First-principles data

Within r2SCAN, LiOsAs (space group P4/nmm, tetragonal) is found to have a net moment of 0.00 μB per atom.
Within LDA, KAgO2 (space group Cmcm, orthorhombic) is found to have a net moment of 0.00 μB per atom.
Cs2HgSn (space group Cmcm, orthorhombic) was studied in r2SCAN, where its net moment equals 0.00 μB per atom.
Within r2SCAN, SrAu2Be2 (space group I4/mmm, tetragonal) is found to have a net moment of 0.00 μB per atom.